DFT (r2SCAN) gives ThCr2Si2-type SrPd2Sb2 an ε_1 at 633 nm of -0.68 and an absorptive part ε_2 of the complex permittivity for 633 nm light of 12.
DFT (r2SCAN) gives Sr3RuC4 [C2/m] an imaginary part of the interband dielectric function at 0.5 eV of 15, an imaginary part of the interband dielectric function at 0.75 eV of 8.1, an imaginary part of the interband dielectric function at 1 eV of 10, an imaginary part of the interband dielectric function at 1.25 eV of 9.6, an imaginary part of the interband dielectric function at 1.5 eV of 11 and an imaginary part of the interband dielectric function at 2 eV of 15.
DFT (r2SCAN) gives BaGa2Si2 [Cmcm] a 5d-projected local density of states at the Fermi level per eV per barium atom of 0.093, a 4s-projected local density of states at the Fermi level per eV per gallium atom of 0.026, a 4p-projected local density of states at the Fermi level per eV per gallium atom of 0.14 and a 3p-projected local density of states at the Fermi level per eV per silicon atom of 0.10.
hybrid DFT (HSE06) predicts that Sr3LaAl3TaO12 [Amm2] has a magnitude of the largest O magnetic moment within atomic spheres of 0.22 μ_B.
DFT (r2SCAN) predicts that Ti4RuCu [P4/mmm] has an E_form of -0.3 eV atom⁻¹.
DFT (r2SCAN) gives TiRuP [Pnma] an E_form of -1.1 eV atom⁻¹.
DFT (r2SCAN) predicts that Hf4Ni3Cu [Pmm2] has a N(E_F) including spin-orbit coupling of 0.60 per eV per atom and a cohesive energy with SOC of 5.62 eV atom⁻¹.
DFT (r2SCAN) gives Zr4CS5 [C2/m] an ε_1 at 633 nm of 11 and an absorptive part ε_2 of the complex permittivity for 633 nm light of 14.
r²SCAN+rVV10 predicts that SmOBr (samarium oxide bromide) [P4/nmm] has an absolute value of the nuclear quadrupole coupling constant of bromine of 46.4 MHz and a maximum bromine nuclear quadrupole resonance (NQR) frequency of 23.2 MHz.
DFT (r2SCAN) gives Ti2Si [P6_3/mmc] an E_form of -0.7 eV atom⁻¹.
r²SCAN+U gives NaScVCl6 [P-31c] a m_e* (∥ ab) of 8.4 mₑ.
r²SCAN+rVV10 gives MnSn4Te5 [I4] an E_form of -0.3 eV atom⁻¹.
DFT (r2SCAN) predicts that KCd(CO3)F [P-6c2] has a principal component of the electric field gradient at the carbon site of 3.07 ×10²¹ V/m², a C-site field-gradient asymmetry parameter of 0.00, a principal component of the electric field gradient at the oxygen site of 11.5 ×10²¹ V/m², an O-site field-gradient asymmetry parameter of 0.58, an absolute value of the nuclear quadrupole coupling constant of oxygen of 7.10 MHz and a maximum oxygen nuclear quadrupole resonance (NQR) frequency of 2.01 MHz.
DFT (r2SCAN) gives Mg2Be3(PO4)3(OH)·6H2O [P6_3] a bulk modulus divided by modulus of rigidity of 1.55, a longitudinal wave velocity of 6.95 km s⁻¹, a transverse sound velocity of 4.09 km s⁻¹, a mean acoustic wave velocity of 4.54 km s⁻¹, a Debye temperature θ_D of 659 K and a minimum lattice thermal conductivity of 2.0 W m-1 K-1.
DFT (r2SCAN) gives ThB2O5 [C2/c] an electron band mass of 12.00 mₑ.
r²SCAN+SOC gives Fe3GaAs [P-6m2] a magnetic anisotropy energy density of 0.49 MJ/m³, a MAE of 0.071 meV per magnetic atom, a magnetocrystalline anisotropy field μ₀H_A of 0.99 T, a magnetic hardness parameter of 0.63, a BH_max limit of 310 kJ/m³ and a μ₀M_spin of 1.25 T.
r²SCAN+rVV10 shifted to the HSE06 gap predicts that Li3YAc2Se6 [C2/m] has a n_∞ of 2.47, an optical permittivity ε_opt of 6.11, a RI at 589 nm of 2.65, a Δn(λ → ∞) of 0.080, a birefringence at 589 nm of 0.126 and a direct absorption onset at α = 1 μm⁻¹ of 2.83 eV.
DFT (r2SCAN) gives BiPd2O4 [I4_1/a] a plasma frequency of 1.55 eV, a Fermi-surface rms average of v_F of 1.54 ×10⁵ m/s, a ρ·λ of 35.2 ×10⁻¹⁶ Ω m², a smallest principal plasma frequency of 0.48 eV, a highest plasma frequency ω_p in any direction of 1.86 eV and a resistivity–mean free path product along the best axis of 24.9 ×10⁻¹⁶ Ω m².
DFT (r2SCAN) gives YRhSi2 [Cmcm] an ε_1 at 633 nm of -0.93 and an absorptive part ε_2 of the complex permittivity for 633 nm light of 13.
DFT (r2SCAN) gives Ca2Pd3Au3 [Pmmm] a shortest Ca–Pd bond length of 2.87 Å, a shortest Pd–Au bond length of 2.87 Å and a nearest-neighbour Au–Au distance of 2.94 Å.
DFT (r2SCAN) gives Sr3Mg2Zn4 [C2/m] a color coordinate L* of 88, an a* of -4, a b* value of 6 and a chroma (C*_ab) of 7.
DFT (r2SCAN) gives Ba3Mg7In2 [P2/m] an imaginary part of the interband dielectric function at 3 eV of 8.4 and an imaginary part of the interband dielectric function at 5 eV of 2.5.
DFT (r2SCAN) predicts that La3InAl8 [R3m] has an E_form of -0.4 eV atom⁻¹.
r²SCAN+rVV10 predicts that LaMg3As3 [R-3] has an average volume per atom of 26 A^3/atom.